Computed values

* TiGe2O6 (C2/c), (100) surface, ending in 2 O over Ge, from the bulk band edges: DFT-HSE06 CBM depth below vacuum 4.10 eV
* monoclinic Ba3Ti4O9 (No. 5), (100) surface, O termination above BaO, from the bulk band edges: r2SCAN+U CBM depth below vacuum 1.11 eV
* tetragonal Zr2Ni2GaBi (No. 122), (101) surface, ZrBi termination above Ni and ZrGa, from the bulk band edges: DFT-r2SCAN CBM depth below vacuum 3.72 eV
* Zn3V2O8 (Cmce), (130) surface, ending in O (out of ZnO2) over O (out of VO), Zn, half a plane of O, V (out of VO), O, ZnO (out of ZnO2) and O, from the bulk band edges: DFT-HSE06 CBM depth below vacuum 4.81 eV
* TeO2 (C2/c), (100) surface, ending in O over Te, from the bulk band edges: DFT-HSE06 CBM depth below vacuum 3.81 eV
* α-Cu2P2O7 (No. 15), (110) surface, 3 O termination above Cu, from the bulk band edges: DFT-HSE06 CBM depth below vacuum 3.72 eV
* Mn2CrSbO6 (P21/c), (101) surface, ending in O over O, O and Mn2CrSb, from the bulk band edges: r2SCAN+U CBM depth below vacuum 3.63 eV
* BeSnAsP (Cc), (010) surface, ending in As over Sn, from the bulk band edges: DFT-HSE06 CBM depth below vacuum 3.93 eV
* monoclinic SnC2O4 (No. 15), (11-1) surface, SnO termination above O, from the bulk band edges: DFT-HSE06 CBM depth below vacuum 2.78 eV
* beta-BaCu4S3, (010) surface, Ba termination above 2 S, from the bulk band edges: DFT-r2SCAN CBM depth below vacuum 2.45 eV
* tetragonal MgHgSi2As4 (No. 82), (110) surface, As termination above HgSi, from the bulk band edges: DFT-r2SCAN CBM depth below vacuum 4.25 eV
* monoclinic LaMo2SbO9 (No. 15), (10-1) surface, Sb termination above half a layer of O, O, O, Mo, half a layer of O and MoO, from the bulk band edges: DFT-r2SCAN CBM depth below vacuum 3.43 eV
* monoclinic CuF2, (11-1) surface, F termination above F and 2 Cu, from the bulk band edges: DFT-HSE06 CBM depth below vacuum 4.38 eV
* tetragonal Ba2Zn3As2O2 (No. 139), (103) surface, BaZn termination above As, from the bulk band edges: DFT-r2SCAN CBM depth below vacuum 2.36 eV
* AgSiF5 (C2/c), (110) surface, ending in Ag over F, from the bulk band edges: DFT-r2SCAN CBM depth below vacuum 3.83 eV
* Sr2SnS5 (P21212), (041) surface, ending in 2 S (out of SnS5) over Sr4S3, 2 S, SnS3 (out of SnS5) and Sn, from the bulk band edges: DFT-r2SCAN CBM depth below vacuum 4.20 eV
* monoclinic WO3 (No. 14), (10-2) surface, W termination above O, from the bulk band edges: DFT-r2SCAN CBM depth below vacuum 6.61 eV; vs experiment: WO3 (P21/c): electron affinity 6.4 eV
* monoclinic SrP2 (No. 14), (010) surface, half a layer of Sr termination above P, from the bulk band edges: DFT-HSE06 CBM depth below vacuum 1.76 eV
* monoclinic K4Ge(P2S6)2 (No. 15), (110) surface, S termination above K and 2 S, from the bulk band edges: DFT-HSE06 CBM depth below vacuum 2.81 eV
* KNa2FeO3 (Pnma), (001) surface, ending in 2 Na over O, from the bulk band edges: DFT-HSE06 CBM depth below vacuum 0.17 eV
* Ca4Nb2O9 (P21/c), (001) surface, ending in half a plane of Ca over O, from the bulk band edges: DFT-HSE06 CBM depth below vacuum 0.08 eV
* BaNb2O3(PO4)2 (R-3c), (01-114) surface, ending in O over half a plane of O and O, from the bulk band edges: DFT-HSE06 CBM depth below vacuum 4.93 eV
* Sr2BN2Cl (Pnma), (101) surface, ending in Sr over N, Cl and B, from the bulk band edges: DFT-HSE06 CBM depth below vacuum -0.25 eV
* triclinic C22H24CuN4O4 (No. 2), (111) surface, H termination above half a layer of H, half a layer of H and NH, from the bulk band edges: r2SCAN+rVV10 CBM depth below vacuum 2.74 eV